Calculated properties

Q: What does r²SCAN give for the HfW2/In2AsP(110) interface?
A: The interfacial energy is 0.53 J/m².

Q: What does r²SCAN give for the IrSn2/β-Ga2O3(-201) interface?
A: The interfacial energy is 1.25 J/m².

Q: What does r²SCAN give for the ScAu/SiGe(001) interface?
A: The interfacial energy is 0.27 J/m².

Task: estimate the r²SCAN result for the Bi/GaSb(001) interface.
Answer: interfacial energy 0.48 J/m²

Q: What does r²SCAN give for RhTe on Si(110)?
A: The interfacial energy is -0.78 J/m².

Q: What does r²SCAN give for the ZrB12/AlGaSb2(001) interface?
A: The interfacial energy is 0.91 J/m².

Task: estimate the r²SCAN result for the NiP/InAlAs2(001) interface.
Answer: interfacial energy 1.14 J/m²

Q: What does r²SCAN give for the NbO/CdZnTe2(110) interface?
A: The interfacial energy is -0.13 J/m².

Task: estimate the r²SCAN result for WNi4 on GaN(000-1).
Answer: interfacial energy 2.33 J/m²

Q: What does r²SCAN give for the PdGe/Si(001) interface?
A: The interfacial energy is 0.53 J/m².

Q: What does r²SCAN give for the Cr/F-terminated diamond(001) interface?
A: The interfacial energy is -0.57 J/m².

Task: estimate the r²SCAN result for the Er/InAlAs2(001) interface.
Answer: interfacial energy -2.98 J/m²

Task: estimate the r²SCAN result for the Ir2Si/CdS(0001) interface.
Answer: interfacial energy 1.08 J/m²

Q: What does r²SCAN give for the RuB2/Si(001) interface?
A: The interfacial energy is 1.13 J/m².

Task: estimate the r²SCAN result for the Hf2Ga3/GaN(10-10) interface.
Answer: interfacial energy 0.90 J/m²

Task: estimate the r²SCAN result for the Lu3Si5/N-terminated diamond(111) interface.
Answer: interfacial energy 3.24 J/m²

Task: estimate the r²SCAN result for the Gd5Si3/ZnO(0001) interface.
Answer: interfacial energy -4.46 J/m²

Q: What does r²SCAN give for the Sc3Si5/diamond(111) interface?
A: The interfacial energy is 1.97 J/m².

Task: estimate the r²SCAN result for the TaPt2/6H-SiC(000-1) interface.
Answer: interfacial energy 1.42 J/m²

Task: estimate the r²SCAN result for the HfRh3/6H-SiC(000-1) interface.
Answer: interfacial energy 0.96 J/m²

Q: What does r²SCAN give for MoPt2Si3 on Ge(110)?
A: The interfacial energy is 0.77 J/m².

Q: What does r²SCAN give for the Y3Au2/Ge(110) interface?
A: The interfacial energy is -0.85 J/m².

Q: What does r²SCAN give for PdZn on c-BN(001)?
A: The interfacial energy is 5.24 J/m².

Task: estimate the r²SCAN result for the TaC/α-Ga2O3(0001) interface.
Answer: interfacial energy -0.93 J/m²